compound	theory	longest Cl-Si bond length in the adsorbate [angstrom]
SiCl4 adsorbate on a Ni/Si-terminated NiSi(010) slab (bulk axes b < a < c)	rev-vdW-DF2	2.04
SiCl4 adsorbed on Si-terminated Mo3Si(110)	rev-vdW-DF2	2.05